Calculated properties

Calculations on Sn substituting for In in La2Ag4InGa3 (P-4m2) (1 in 4) with PBEsol yield a ΔE_sub of -0.3 eV.

Calculations on triclinic Nb10Ga3Sn3 (P1) with BEEF-vdW yield a density of states N(E) averaged over approximately EF ± 0.4 eV of 0.648 states/eV per atom.